Simulation summary

Crystal & Symmetry & Theory & V/N [Å^3/atom] \\
\hline
Ta2Ge & I4/mcm & PET-OMAD-S (machine-learned potential) & 16.5 \\